Calculated properties

Q: What does r2SCAN+D3(BJ)-ATM give for a W-on-Mg substitution in pseudobrookite-type magnesium dititanate (site fraction 1/6)?
A: The ΔE_sub is 5.09 eV.

Task: estimate the DFT-HSE06 result for a neutral vacant Rh site in SrPdRhGe2 (space group P4/nmm) (simulation box of 30 atoms).
Answer: near-Fermi-level density of states (DOS, window half-width ≈ 0.4 eV) 0.380 states/eV per atom

Task: estimate the DFT-HSE06 result for IrCuZnGa (space group I-4m2) (remark: doubtful: it includes the strain energy of another functional's geometry).
Answer: formation enthalpy -0.31 eV/atom

Task: estimate the DFT-r2SCAN result for a (101) slab of CeSbTe (space group P4/nmm) (film thickness 7.8 Å).
Answer: near-Fermi-level density of states (DOS, window half-width ≈ 0.2 eV) 0.752 states/eV per atom, spin polarisation of the electronic states near the Fermi level 92.07 % and maximum local spin moment 0.995 μ_B

Q: What does DFT (LDA) give for Mg2STe (space group R3m)?
A: The calculated widest DOS gap near the Fermi level EF is 1.391 eV and the calculated electronic gap between occupied and empty levels is 1.391 eV.

Task: estimate the DFT-r2SCAN result for a (010) slab of Y6BiSe5 (space group C2/m) (film thickness 6.1 Å).
Answer: average nearest-neighbor distance ⟨dNN⟩ 2.841 Å, vertical distance between the film's topmost and bottommost nuclei 4.194 Å and minimum interatomic distance 2.727 Å

Q: What does BEEF-vdW give for a (11-20) slab of TiHf2NbC4 (space group R3m) (film thickness 8.0 Å)?
A: The near-Fermi-level density of states (DOS, window half-width ≈ 0.2 eV) is 0.325 states/eV per atom.

Task: estimate the rev-vdW-DF2 result for an isolated sheet of Sb4S3Se3 (space group Pmc2_1) (1-layer slab) (remark: doubtful).
Answer: electron affinity 4.67 eV

Task: estimate the DFT-r2SCAN result for a neutral Ti-on-Co antisite (6-fold site) in Co2TiO4 (space group Imma) (28-atom cell) (remark: not the ground state).
Answer: total magnetization of the cell 19 μ_B and maximum local spin moment 2.600 μ_B

Q: What does DFT (LDA) give for a (100) slab of AgCuNiSn (space group Ama2) (film thickness 8.7 Å) (remark: doubtful: it includes the strain energy of another functional's geometry)?
A: The E_surf is 1.26 J/m².

Task: estimate the DFT-PBEsol result for the (11-20) surface of TaTi2SiC4 (space group P3m1) (8.2 Å film).
Answer: calculated energy gap 0.00 eV

Task: estimate the DFT-r2SCAN result for Cd4HgSeTe4 (space group I-4).
Answer: formation enthalpy -0.53 eV/atom

Task: estimate the r2SCAN+SOC result for a (0001) slab of VIr3 (space group P6_3/mmc) (film thickness 6.5 Å).
Answer: near-Fermi-level density of states (DOS, window half-width ≈ 0.2 eV) 1.014 states/eV per atom

Task: estimate the rVV10 result for an isolated sheet of Mo2VSe5Te (space group Cm) (number of layers: 2).
Answer: energy of cleavage 0.48 J/m²

Task: estimate the DSH result for a Fe-on-Si substitution in alpha-cristobalite silicon(IV) oxide (space group P4_12_12) (x_Fe = 25%).
Answer: calculated electronic gap between occupied and empty levels 2.814 eV, total magnetization of the cell 4 μ_B and maximum local spin moment 4.174 μ_B

Q: What does DFT-r2SCAN give for a (0001) slab of ScPd2In2 (space group P-3m1) (film thickness 5.5 Å) (remark: doubtful)?
A: The near-Fermi-level density of states (DOS, window half-width ≈ 0.2 eV) is 0.498 states/eV per atom.

Q: What does PBEsol+DMFT give for Ta3VCr2Co2 (space group I4mm)?
A: The largest long-lived d-shell local moment in the paramagnetic state is 0.402 μ_B, the highest instantaneous on-site magnetic moment of the d electrons is 1.885 μ_B and the mass enhancement m*/m is 1.406.

Task: estimate the DFT-r2SCAN result for a neutral vacant Si site (site 3 of 11) in Ge4Si11C (space group Pm) (simulation box of 32 atoms).
Answer: mean radial displacement of the defect's first coordination shell (positive outward) 0.384 Å and greatest distance moved by any host atom 0.653 Å

Task: estimate the DFT-HSE06 result for the (101) surface of Hf5Fe4Pd (space group P4/mmm) (9.1 Å film).
Answer: near-Fermi-level density of states (DOS, window half-width ≈ 0.2 eV) 0.449 states/eV per atom and maximum local spin moment 2.601 μ_B

Task: estimate the DFT-HSE06 result for a (010) slab of TiAl5 (space group C2/m) (film thickness 4.3 Å).
Answer: near-Fermi-level density of states (DOS, window half-width ≈ 0.2 eV) 0.320 states/eV per atom

Task: estimate the r2SCAN+SOC result for BaMgPt2Zn (space group I-4m2).
Answer: near-Fermi-level density of states (DOS, window half-width ≈ 0.4 eV) 0.349 states/eV per atom

Task: estimate the DFT-HSE06 result for neutral Ca on the Au site (3-fold site) in Ca2Au3Sn2 (space group C2/m) (simulation box of 42 atoms).
Answer: near-Fermi-level density of states (DOS, window half-width ≈ 0.4 eV) 0.274 states/eV per atom

Task: estimate the DFT-HSE06 result for a (110) slab of Zr3Pd5 (space group P4/mmm) (film thickness 9.7 Å) (remark: doubtful: it includes the strain energy of another functional's geometry).
Answer: E_surf 1.54 J/m²

Task: estimate the DFT-PBEsol result for Cs2MoOCl5 (space group I4mm).
Answer: conduction-band effective mass 1.81 m₀